NbO4Ru [Cmmm, no. 65], (010)-plane biaxial strain: -1% | DFT (r2SCAN) | calculated band gap 0.00 eV
ordered LiTa0.5Nb0.5O3 [R-3, no. 148], [1-100] axis strained by +2%, remaining dimensions unchanged | DFT (PBEsol) | calculated band gap 2.76 eV
wurtzite aluminum antimonide | SCAN | calculated band gap 1.27 eV [lab value: AlSb (zincblende, F-43m): band gap = 1.6 eV (0 K)]
Ge2Pd6Si [P-6, no. 174], (0001)-plane biaxial strain: -2.4% | DFT (r2SCAN) | calculated band gap 0.00 eV
high-pressure clinoenstatite (magnesium metasilicate) [C2/c, no. 15] | DFT (PBE) | calculated band gap 4.72 eV [lab value: MgSiO3 (enstatite, Pbca): band gap = 8.8 eV (300 K, normal-incidence specular reflectance)]
4H-zinc sulfide | revPBE | calculated band gap 2.17 eV [lab value: band gap = 3.85 eV (4H)]
titanium dioxide (anatase) | PBE0 | calculated band gap 4.34 eV [lab value: band gap = 3.2 eV (anatase, bulk value)]
Pb8S3Se5 [Pm], +0.8% biaxial strain in the (001) plane | mBJ | calculated band gap 1.02 eV